β-V2O5 in P21/m, No. 11, biaxially strained by +2.4% in the (001) plane by rVV10 → energy difference ΔE with respect to the unstrained lattice 8.825 meV per atom, mean in-plane normal stress in the tension-positive convention 4.765 GPa
AgPdSc in Cmcm, No. 63, sheared by +1.5% between the [010] and [100] axes by PET-MAD-S 1.6 (machine-learned potential) → energy difference ΔE with respect to the unstrained lattice 0.701 meV per atom, tangential stress 0.839 GPa